According to r²SCAN + T-matrix and Boltzmann transport, an Y atom occupying a B lattice site (YB) in c-BN (charge state 0, 1×10²⁰ defects per cm³) (remark: this method missed its lab check) has a κ_lat at room temperature with the defects modeled as pure mass disorder of 343 W/m-K and a lattice thermal conductivity at room temperature with defect scattering from force-constant changes only of 291 W/m-K.